SiSn [Cm], under an applied pressure of 6 GPa
functional: DFT-r2SCAN
longest Sn–neighbour distance in the first coordination sphere: 2.749 Å
relative volume variation: -7.648 %

Nb2SrBa3O9 [P-3m1]
functional: DFT-PBEsol
average electronic part of the relative permittivity: 4.579
orientationally averaged refractive index in the long-wavelength limit: 2.140
optical birefringence (extraordinary minus ordinary): -0.109

ZrTl2F6 [P-3m1], under an applied pressure of 2.5 GPa
functional: SOGGA
V/N: 15.8 Å3/atom

WNbVC3 [I4mm]
functional: DFT-r2SCAN
ρ: 9.774 g/cm3
average nearest-neighbor distance: 2.101 Å
mean nearest-neighbour (NN) distance of vanadium for a coordination number of 6: 2.166 Å

ScTa3Nb4 [P4/mmm]
functional: DFT-r2SCAN
formation enthalpy: 0.09 eV atom⁻¹

InSbO3 [R3m], under an applied pressure of 1.5 GPa
functional: DFT-PBEsol
V/N: 15.4 Å3/atom

Al2CuNiPt2Ti2 [P-4m2]
functional: DFT-HSE06
wavenumber of the lowest-lying optical phonon at the Brillouin zone centre (negative if imaginary): 30.77 cm^-1

Al2Cd2S2Se3 [P-3m1]
functional: r2SCAN+D3(BJ)
hole conductivity effective mass (directional harmonic mean): 0.500 mₑ